DFT results

formula & system & functional & remark & result \\
\hline
amorphous In-Ga oxide (In:Ga = 3:1) & In atom (with a share of the trapped electrons; neighbours O at 2.09, 2.26, 2.29 and 2.35 Å; nearest metal Ga at 2.75 Å; 3.53 Å from the defect) at interstitial H (charge -1; as a hydroxyl; nearest metals In at 2.6 Å, Ga at 2.8 Å, Ga at 2.8 Å, In at 2.9 Å and Ga at 3.0 Å) & r2SCAN meta-GGA & such values missed their lab check, which had only other elements; a learned potential made the glass; it may ionize in a larger cell; metals trap two of the electrons, and in HSE06 such forms are almost never as stable as charge +1; the sign means little, as η is near 1 & quadrupole coupling C_Q of ¹¹⁵In -290 MHz; field-gradient asymmetry η 0.92 \\
amorphous In-Ga-Zn-O (In:Ga:Zn = 10:1:1) & In atom (bonded to 6 O at 2.09 to 2.26 Å), quenched, defect-free, sample ID 2 & r2SCAN with semicore states & such values missed their lab check, which had only other elements; a learned potential made the glass & quadrupole coupling C_Q of ¹¹⁵In 202 MHz \\
amorphous In-Ga-Zn-O (In:Ga:Zn = 4:1:1) & In atom (bonded to 5 O and 1 H; to 6 O without the defect; 1.96 Å from the defect) at an O vacancy holding one H (charge +1; as H on metal; the missing O was bonded to 3 In and 1 Ga; nearest metals In at 2.2 Å, In at 2.3 Å, Zn at 2.8 Å, In at 2.8 Å and Ga at 3.3 Å) & HSE06 on r2SCAN geometries & such values missed their lab check, which had only other elements; a learned potential made the glass & quadrupole coupling C_Q of ¹¹⁵In 114 MHz \\
amorphous In-Ga-Zn-O (In:Ga:Zn = 3:2:1) & In atom (neighbours O at 2.16, 2.24, 2.24, 2.24, 2.26 and 2.40 Å; H at 1.86 Å; nearest metal In at 3.06 Å; 1.86 Å from the defect) at interstitial H (charge -1; as H on metal; nearest metals In at 1.9 Å, In at 1.9 Å, Zn at 2.7 Å, In at 3.2 Å and In at 3.3 Å) & HSE06 on r2SCAN geometries & such values missed their lab check, which had only other elements; a learned potential made the glass; usually not the lowest form at this charge & quadrupole coupling C_Q of ¹¹⁵In -181 MHz; field-gradient asymmetry η 0.46 \\
amorphous In-Zn mixed oxide with a molar In-to-Zn ratio of 1:1 & In atom (bonded to 6 O; 2.68 Å from the defect) at interstitial H (charge -1; as a hydroxyl; nearest metals Zn at 2.2 Å, Zn at 2.4 Å, In at 2.6 Å, In at 2.6 Å and In at 2.7 Å) & r2SCAN meta-GGA & such values missed their lab check, which had only other elements; a learned potential made the glass; metals trap two of the electrons, and in HSE06 such forms are almost never as stable as charge +1; includes a lasting rearrangement of the glass & quadrupole coupling C_Q of ¹¹⁵In 218 MHz; field-gradient asymmetry η 0.53 \\
amorphous In-Ga-Zn-O (In:Ga:Zn = 4:2:3) & In atom (bonded to 5 O; to 6 O without the defect; 2.56 Å from the defect) at an O vacancy holding two H (charge +2; as one H on metal and a hydroxyl; the missing O was bonded to 4 In; nearest metals In at 2.1 Å, In at 2.3 Å, In at 2.6 Å, In at 2.6 Å and In at 3.3 Å) & LAK on r2SCAN geometries & such values missed their lab check, which had only other elements; a learned potential made the glass & quadrupole coupling C_Q of ¹¹⁵In 224 MHz \\
a-InGaZnO$_{4}$ at a low density of 4.75 g/cm³ & In atom (bonded to 5 O; 3.91 Å from the defect) at interstitial H (charge -1; as H on metal; nearest metals Zn at 1.6 Å, Zn at 1.7 Å, Ga at 3.7 Å, In at 3.8 Å and Zn at 3.9 Å) & r2SCAN meta-GGA & such values missed their lab check, which had only other elements; a learned potential made the glass; usually not the lowest form at this charge; includes a lasting rearrangement of the glass & quadrupole coupling C_Q of ¹¹⁵In 57 MHz; field-gradient asymmetry η 0.61 \\
amorphous In-Ga-Zn-O (In:Ga:Zn = 2:2:1) & In atom (bonded to 5 O; to 6 O without the defect; 3.87 Å from the defect) at interstitial H (charge -1; as H on metal; nearest metals Zn at 1.9 Å, In at 1.9 Å, In at 2.1 Å, In at 3.2 Å and In at 3.3 Å) & LAK on r2SCAN geometries & such values missed their lab check, which had only other elements; a learned potential made the glass; usually not the lowest form at this charge & quadrupole coupling C_Q of ¹¹⁵In -280 MHz \\
amorphous In-Ga-Zn-O (In:Ga:Zn = 3:1:1) & In atom (bonded to 5 O; to 6 O without the defect; 2.76 Å from the defect) at interstitial H (charge +1; as a hydroxyl; nearest metals Zn at 2.5 Å, In at 2.7 Å, Zn at 2.7 Å, In at 2.8 Å and Zn at 2.8 Å) & r2SCAN meta-GGA & such values missed their lab check, which had only other elements; a learned potential made the glass & quadrupole coupling C_Q of ¹¹⁵In -155 MHz; field-gradient asymmetry η 0.87 \\
amorphous In-Ga-Zn-O (In:Ga:Zn = 2:1:1) & In atom (bonded to 6 O; 2.84 Å from the defect) at interstitial H (charge +1; as a hydroxyl; nearest metals In at 2.6 Å, Ga at 2.6 Å, In at 2.7 Å, Ga at 2.8 Å and In at 2.8 Å) & r2SCAN meta-GGA & such values missed their lab check, which had only other elements; a learned potential made the glass & quadrupole coupling C_Q of ¹¹⁵In 158 MHz; field-gradient asymmetry η 0.66 \\
amorphous In-Ga-Zn-O (In:Ga:Zn = 1:1:2) & In atom (bonded to 5 O; to 6 O without the defect; 3.89 Å from the defect) at an O vacancy (charge +2; the missing O was bonded to 2 In and 1 Ga; nearest metals In at 2.2 Å, Ga at 2.5 Å, In at 2.5 Å, Zn at 3.4 Å and In at 3.9 Å) & r2SCAN meta-GGA & such values missed their lab check, which had only other elements; a learned potential made the glass; includes a lasting rearrangement of the glass & quadrupole coupling C_Q of ¹¹⁵In 107 MHz; field-gradient asymmetry η 0.55 \\
amorphous In-Zn mixed oxide with a molar In-to-Zn ratio of 5:1 & In atom (bonded to 5 O at 2.06 to 2.16 Å), quenched, defect-free, sample ID 2 & r2SCAN with semicore states & such values missed their lab check, which had only other elements; a learned potential made the glass & quadrupole coupling C_Q of ¹¹⁵In -60 MHz \\
amorphous In-Zn mixed oxide with a molar In-to-Zn ratio of 1:2 & In atom (bonded to 5 O at 2.04 to 2.26 Å), quenched, defect-free, sample ID 1 & r2SCAN with semicore states & such values missed their lab check, which had only other elements; a learned potential made the glass & quadrupole coupling C_Q of ¹¹⁵In -263 MHz \\
amorphous In-Zn oxide (In:Zn = 2:1) & In atom (bonded to 6 O at 2.12 to 2.43 Å), defect-free, quenched sample 2 & r2SCAN meta-GGA & such values missed their lab check, which had only other elements; a learned potential made the glass & quadrupole coupling C_Q of ¹¹⁵In 289 MHz; field-gradient asymmetry η 0.32 \\
amorphous In-Ga-Zn-O (In:Ga:Zn = 2:3:1) & In atom (bonded to 5 O at 2.13 to 2.18 Å), quenched, defect-free, sample ID 1 & r2SCAN with semicore states & such values missed their lab check, which had only other elements; a learned potential made the glass & quadrupole coupling C_Q of ¹¹⁵In -158 MHz \\
In$_{2}$O$_{3}$ with an amorphous structure & In atom (bonded to 6 O at 2.08 to 2.38 Å), quenched, defect-free, sample ID 3 & r2SCAN with semicore states & such values missed their lab check, which had only other elements; a learned potential made the glass & quadrupole coupling C_Q of ¹¹⁵In -136 MHz \\
amorphous In-Ga-Zn-O (In:Ga:Zn = 1:1:4) & In atom (bonded to 6 O; 3.92 Å from the defect) at an O vacancy holding one H (charge -1; as H on metal; the missing O was bonded to 1 In and 3 Zn; nearest metals Zn at 1.6 Å, Zn at 1.8 Å, In at 2.0 Å, Zn at 2.1 Å and Zn at 3.5 Å) & LAK on r2SCAN geometries & such values missed their lab check, which had only other elements; a learned potential made the glass; it may ionize in a larger cell; metals trap two of the electrons, and in HSE06 such forms are almost never as stable as charge +1 & quadrupole coupling C_Q of ¹¹⁵In 90 MHz \\
amorphous In-Ga-Zn-O (In:Ga:Zn = 1:3:2) & In atom (bonded to 6 O; 3.81 Å from the defect) at an O vacancy holding one H (charge -1; as H on metal; the missing O was bonded to 1 In and 3 Ga; nearest metals Ga at 1.8 Å, Ga at 2.2 Å, In at 2.2 Å, Ga at 2.4 Å and Ga at 3.0 Å) & LAK on r2SCAN geometries & such values missed their lab check, which had only other elements; a learned potential made the glass; metals trap two of the electrons, and in HSE06 such forms are almost never as stable as charge +1; includes a lasting rearrangement of the glass; the sign means little, as η is near 1 & quadrupole coupling C_Q of ¹¹⁵In -169 MHz \\
amorphous In-Ga mixed oxide with a molar In-to-Ga ratio of 2:1 & In atom (bonded to 6 O; 3.58 Å from the defect) at interstitial H (charge +1; as a hydroxyl; nearest metals In at 2.6 Å, In at 2.6 Å, In at 2.9 Å, In at 3.2 Å and Ga at 3.4 Å) & HSE06 on r2SCAN geometries & such values missed their lab check, which had only other elements; a learned potential made the glass & quadrupole coupling C_Q of ¹¹⁵In -331 MHz \\
amorphous In-Ga-Zn oxide (In:Ga:Zn = 5:1:6) & In atom (bonded to 5 O; to 6 O without the defect; 2.26 Å from the defect) at an O vacancy (charge +2; the missing O was bonded to 1 In and 3 Zn; nearest metals Zn at 2.0 Å, In at 2.3 Å, Zn at 2.4 Å, Zn at 2.5 Å and In at 3.6 Å) & r2SCAN meta-GGA & such values missed their lab check, which had only other elements; a learned potential made the glass & quadrupole coupling C_Q of ¹¹⁵In 219 MHz; field-gradient asymmetry η 0.52 \\
amorphous In-Ga-Zn-O (In:Ga:Zn = 3:1:2) & In atom (bonded to 6 O; to 5 O without the defect; 2.60 Å from the defect) at interstitial H (charge -1; as a hydroxyl; nearest metals In at 2.6 Å, In at 2.6 Å, Ga at 2.7 Å, Zn at 2.8 Å and In at 3.1 Å) & r2SCAN meta-GGA & such values missed their lab check, which had only other elements; a learned potential made the glass; it may ionize in a larger cell; metals trap two of the electrons, and in HSE06 such forms are almost never as stable as charge +1 & quadrupole coupling C_Q of ¹¹⁵In 126 MHz; field-gradient asymmetry η 0.13 \\
amorphous In-Ga-Zn-O (In:Ga:Zn = 5:1:3) & In atom (with a share of the trapped electrons; neighbours O at 2.09, 2.11 and 2.19 Å; nearest metal In at 2.81 Å; 3.85 Å from the defect) at interstitial H (charge -1; as a hydroxyl; nearest metals Zn at 2.4 Å, Ga at 2.5 Å, In at 2.6 Å, In at 2.7 Å and In at 2.8 Å) & LAK on r2SCAN geometries & such values missed their lab check, which had only other elements; a learned potential made the glass; metals trap two of the electrons, and in HSE06 such forms are almost never as stable as charge +1 & quadrupole coupling C_Q of ¹¹⁵In -316 MHz; field-gradient asymmetry η 0.59 \\
amorphous In-Ga-Zn oxide (In:Ga:Zn = 1:3:6) & In atom (bonded to 5 O at 2.07 to 2.22 Å), defect-free, quenched sample 3 & HSE06 on r2SCAN geometries & such values missed their lab check, which had only other elements; a learned potential made the glass & quadrupole coupling C_Q of ¹¹⁵In 275 MHz \\